Computed values

When Ga substituting for B (site 3 of 4) in FeCo2NiB4 [Pm] (1 in 16) is calculated with HSE06 hybrid DFT, the D(E) averaged from about 0.4 eV below to about 0.4 eV above EF is 0.103 states/eV per atom. When Sb on the Al site (Sb_Al) in CaF2-type PtAl2 (substitution level 1/16) is calculated with r²SCAN+SOC, the D(E) averaged from about 0.4 eV below to about 0.4 eV above EF is 0.368 states/eV per atom. We ran HSE06 hybrid DFT on Sr on the Nb site (Sr_Nb) in cubic Laves phase NbCr2 (substitution level 1/8) and found that its D(E) averaged from about 0.4 eV below to about 0.4 eV above EF is 0.548 states/eV per atom. When Ir on the Co site (Ir_Co) (site 2 of 3) in NbMoCo4 [#187] (substitution level 1/24) is calculated with BEEF-vdW (remark: doubtful: the cells may be in different spin or electronic states, so their differences needn't come from the stated change), the D(E) averaged from about 0.4 eV below to about 0.4 eV above EF is 1.482 states/eV per atom.